DFT results

one-shot HSE06 on r2SCAN+rVV10 orbitals and geometries gives a free-standing (101) slab of polar orthorhombic (Pca21) Hf0.5Zr0.5O2 with 8 cation layers (polar axis c, Hf and Zr in alternate planes, with 2 H2O taken up on each face per 37 Å² cell) (remark: not checked against measurements; it may have no barrier to the lower form; sensitive to the arrangement of H; only metastable; the k-mesh can miss a band edge) an ionization energy of the negative polar surface of 6.73 eV and a depth of the conduction band minimum below the vacuum level of the negative polar face of 2.63 eV.